First-principles data

formula; symmetry; case; functional; remark; result
tetragonal Cs2HAuCl6; No. 139; -; PBEsol; doubtful; hole mass (harmonic mean over directions) 1.873 m_e
rhombohedral BaZnC2O6; No. 166; -; r²SCAN-L; -; hole mass (harmonic mean over directions) 1.887 m_e
triclinic C16H2Br2F10N4; No. 2; at 2 GPa; AM05; doubtful; hole mass (harmonic mean over directions) 2.307 m_e
trigonal Sr2MgSe3; No. 164; -; TASK; -; hole mass (harmonic mean over directions) 0.543 m_e
H4MnO2Cl2; C2/m; -1.5% uniaxial strain along [001]; PBEsol; not the ground state; "hole mass (harmonic mean over directions) 1.809 m_e; largest spin moment on one atom 4.453 μB; energy relative to the unstrained cell 0.393 meV/atom; uniaxial stress, positive in tension -0.502 GPa"
trigonal W2Mo2Se3Te5; No. 156; under biaxial strain of -4.5% in the (0001) plane; rSCAN; -; hole mass (harmonic mean over directions) 0.557 m_e
orthorhombic yttrium monoaluminate; -; under biaxial strain of +2% in the (100) plane; PBEsol; -; "hole mass (harmonic mean over directions) 1.003 m_e; energy relative to the unstrained cell 9.112 meV/atom; mean in-plane stress, positive in tension 7.165 GPa"
tetragonal Na2ScH5; No. 123; -; AM05; -; hole mass (harmonic mean over directions) 0.859 m_e
monoclinic SnWO5; No. 5; -; r2SCAN; -; hole mass (harmonic mean over directions) 3.120 m_e
orthorhombic SrS3 (strontium trisulfide); No. 41; under biaxial strain of +1.2% in the (001) plane; PBEsol; -; "hole mass (harmonic mean over directions) 0.657 m_e; energy relative to the unstrained cell 1.255 meV/atom; mean in-plane stress, positive in tension 0.701 GPa"
cubic MgNbRuAl; No. 216; -; LDA; doubtful; hole mass (harmonic mean over directions) 0.353 m_e
monoclinic Pb2ZnSn3S6; No. 12; fixed Pb2CdSn3S6 cell; r2SCAN; -; hole mass (harmonic mean over directions) 0.300 m_e
tetragonal Li2GeBr4; No. 139; -; LDA; -; hole mass (harmonic mean over directions) 0.142 m_e
rhombohedral Cd6HgTe7; No. 160; -; r2SCAN; -; hole mass (harmonic mean over directions) 0.184 m_e
HgAl4As4Se; R3m; -; mBEEF; -; hole mass (harmonic mean over directions) 0.364 m_e
HgF2; Pnma; -; GLLB-SC; doubtful; hole mass (harmonic mean over directions) 2.616 m_e
tetragonal Na2NiCl5; No. 107; -; r2SCAN; doubtful; hole mass (harmonic mean over directions) 3.096 m_e
RbNiO6I; P312; at 1.5 GPa; revTPSS; doubtful; hole mass (harmonic mean over directions) 4.058 m_e
monoclinic C3H3BrN2O3; No. 11; under biaxial strain of -0.5% in the (001) plane; r²SCAN+rVV10; doubtful; hole mass (harmonic mean over directions) 2.627 m_e
orthorhombic Cs4Au2PAs; No. 38; -; TM; -; hole mass (harmonic mean over directions) 0.873 m_e
ordered MoS1.5Te0.5; -; 2D form; LDA (VWN); -; hole mass (harmonic mean over directions) 3.784 m_e
orthorhombic Cs4Au2PSb; No. 38; -; TM; -; hole mass (harmonic mean over directions) 0.988 m_e
tetragonal LiLa2AgO2S2; No. 115; -; r2SCAN; -; hole mass (harmonic mean over directions) 0.711 m_e
cubic K2LiGaF6; No. 225; -; GLLB-SC; doubtful; hole mass (harmonic mean over directions) 3.779 m_e
tetragonal K2UO4 (potassium monouranate); No. 139; -; PBEsol; doubtful; hole mass (harmonic mean over directions) 4.131 m_e
rhombohedral Y3ScO6; No. 148; under biaxial strain of +1.5% in the (10-10) plane; r2SCAN; doubtful; hole mass (harmonic mean over directions) 1.635 m_e
triclinic HgGa2S2Se2; No. 1; -; PBEsol+D3; -; hole mass (harmonic mean over directions) 0.332 m_e
tetragonal Tl4CdHgSi2S8; No. 111; -; LDA; -; hole mass (harmonic mean over directions) 0.830 m_e
LiVSe2; R3m; -; mBJ; -; hole mass (harmonic mean over directions) 1.466 m_e
triclinic C10H14O4Pt; No. 2; -; r²SCAN+rVV10; doubtful; hole mass (harmonic mean over directions) 2.141 m_e
TlVN2; Fd-3m; -; r2SCAN; doubtful; hole mass (harmonic mean over directions) 0.306 m_e
trigonal Cd3Zn3Se5Te; No. 156; under biaxial strain of -0.8% in the (0001) plane; GLLB-SC; -; hole mass (harmonic mean over directions) 0.295 m_e